We ran r2SCAN on GdPtGe [#62] and found that its shear modulus is 57.1 GPa, its Young's modulus is 149 GPa, its Poisson ratio is 0.30, its density is 11.9 g/cm³, its hydrostatic bulk modulus is 123 GPa and its universal anisotropy index is 0.22.

We ran r2SCAN on padmaite (BiPdSe) and found that its plasma frequency is 2.84 eV, its rms Fermi velocity is 4.05 ×10⁵ m/s and its resistivity times mean free path is 28.0 ×10⁻¹⁶ Ω m².

We ran r2SCAN on Fr2BiF6 [#164] and found that its field gradient Vzz (Fr) is -2.65 ×10²¹ V/m², its field gradient's asymmetry (Fr) is 0.00, its field gradient Vzz (Bi) is 9.02 ×10²¹ V/m², its field gradient's asymmetry (Bi) is 0.00, its quadrupole coupling size (Bi) is 92.1 MHz and its highest NQR line (Bi) is 15.3 MHz.

When Rb3Pb2CoF9 [#164] is calculated with r2SCAN+U, the net magnetic moment is 0.00 μB per atom.

When RbAsF4 [#4] is calculated with r2SCAN, the energy above hull is 0.0 meV/atom, the cohesive energy is 3.76 eV/atom and the density is 3.58 g/cm³.

We ran r2SCAN+rVV10 on CaAu2F12 [#5] and found that its shear modulus is 7.8 GPa, its Young's modulus is 20.7 GPa, its Poisson ratio is 0.33, its density is 5.24 g/cm³, its hydrostatic bulk modulus is 19.7 GPa and its universal anisotropy index is 1.5.

We ran r2SCAN+rVV10 on the 119Sn nuclear gamma resonance (NGR) spectrum of Hf4SnTe5 [#12] and found that its isomer shift against CaSnO3 or SnO2 (Sn) is 1.78 mm/s, its quadrupole splitting (Sn) is -0.12 mm/s, its field gradient Vzz (Sn) is 1.40 ×10²¹ V/m² and its field gradient's asymmetry (Sn) is 0.55.

We ran r2SCAN+U+rVV10 on CsLiFe2Br8 [#12] and found that its electrons per atom (filled shells, Cs 5p) is 6.0, its band centre from the valence band top (filled shells, Cs 5p) is -6.75 eV, its electrons per atom (filled shells, Fe 3d) is 5.9, its band centre from the valence band top (filled shells, Fe 3d) is -5.52 eV, its electrons per atom (filled shells, Br 4p) is 5.5 and its band centre from the valence band top (filled shells, Br 4p) is -1.46 eV.